α-cristobalite SiO2(101) with 4.9 single silanols per nm², band of the Si-O stretch of OH bonded to Si (mixed with the bend of OH bonded to Si; motion of the slab's own bonds; the higher in wavenumber of 2 such; 4 modes per cell), 1.6 nm² cell; HSE06-D3(BJ) (remark: not checked against measurements); infrared intensity (per cell, field normal to the surface) 240 km/mol
adsorbate-free Ru(0001), band of the C-H stretch of CH3 bonded to N (the 4th highest in wavenumber of 7 such; 5 modes per cell) at the reacting site after the step Ta(NMe2)5 → Ta(NMe2)4* + NMe2*, 1.0 nm² cell; r2SCAN+rVV10 (remark: not checked against measurements; the product may have lower forms); infrared intensity (per cell, field normal to the surface) 67 km/mol
β-Si3N4(0001) with 6.0 NH2 and 6.0 NH per nm², band of the rock of CH3 bonded to N (the 3rd highest in wavenumber of 3 such; 2 modes per cell) at the reacting site after the step N-H* + Mo(NtBu)2(NMe2)2 → N-Mo(NtBu)2(NMe2)* + HNMe2, 1.5 nm² cell; r2SCAN+rVV10 (remark: not checked against measurements; the product may have lower forms); infrared intensity (per cell, field normal to the surface) 1.1 km/mol
OH-covered monoclinic HfO2(-111) (2.3 terminal OH nm⁻², 2.3 bridging OH nm⁻²), band of the Si-O stretch of O bonded to three Hf and Si (mixed with the bend of OH bonded to two Hf; 2 modes per cell) at the reacting site after the step O-H* + Si2Cl6 → O-Si(SiCl3)Cl2* + HCl (SiCl3 = trichlorosilyl), 1.3 nm² cell; rev-vdW-DF2 (remark: not checked against measurements; the product may have lower forms); infrared intensity (per cell, field normal to the surface) 34 km/mol
hydroxylated α-Al2O3(0001), with 15.3 bridging OH per nm², band of the umbrella of CH3 bonded to Si (3 modes per cell) at the reacting site before the step O-SiMe3* + Al2Me6 → O-Al2Me5* + SiMe4 (earlier: SiMe3(NMe2) binds at O-H and loses NMe2 as HNMe2), 1.4 nm² cell; DFT-PBEsol (remark: not checked against measurements; rough, from few k-points); infrared intensity (per cell, summed over both in-plane directions) 100 km/mol
clean Si(001)-(2×1) surface, band of the symmetric stretch of H bonded to Ge and Si (one mode per cell) at the reacting site after the step Ge2H6(g) → Ge2H5* + H* (at the two atoms of one dimer (bare Ge and bare Ge)), 2.4 nm² cell; DFT-PBEsol (remark: not checked against measurements; the product may have lower forms); infrared intensity (per cell, field normal to the surface) 3.0 km/mol
amorphous InGaZnO4 surface carrying 6.9 × 10¹⁴ OH/cm², band of the O-H stretch of weakly hydrogen-bonded OH bonded to Ga (one mode per cell) at the reacting site before the step O-H* + Si2Cl6 → O-Si(SiCl3)Cl2* + HCl (SiCl3 = trichlorosilyl), 1.2 nm² cell; DFT-PBEsol (remark: not checked against measurements; one small patch, and a learned potential made the glass; rough, from few k-points); infrared intensity (per cell, summed over both in-plane directions) 410 km/mol
otherwise H-terminated Ge(001)-2×1, band of the bend of GeH bonded to two Ge (the higher in wavenumber of 2 such; one mode per cell) at the reacting site after the step GeH3* → GeH* + H2(g) (at the two atoms of one dimer (Ge-GeH3 and Ge-H)), 2.6 nm² cell; r2SCAN+rVV10 (remark: not checked against measurements; the product may have lower forms); infrared intensity (per cell, field normal to the surface) 1.5 km/mol
anatase-phase TiO2(001) with 4.7 monodentate OH per nm², band of the torsion of OH bonded to Ti (the lower in wavenumber of 2 such; 2 modes per cell), 1.3 nm² cell; DFT-PBEsol (remark: not checked against measurements; the real surface's full reconstruction is left out); infrared intensity (per cell, field normal to the surface) 68 km/mol